Computed values

3C-silicon carbide, Clᵢ, defects of charge +1 at 1 × 10²⁰ cm⁻³, no scattering by free electrons or holes / HSE06 (partly with r2SCAN force constants) + T-matrix and Boltzmann transport (remark: the same calculation in r2SCAN missed its lab check on dopants that give free carriers; the defect's scattering is probably a little low; may not be converged in the phonon mesh; from a small supercell, whose images affect the defect strongly) / 200 K lattice thermal conductivity: 364 W m-1 K-1 / 400 K lattice thermal conductivity: 191 W m-1 K-1 / 600 K lattice thermal conductivity: 135 W m-1 K-1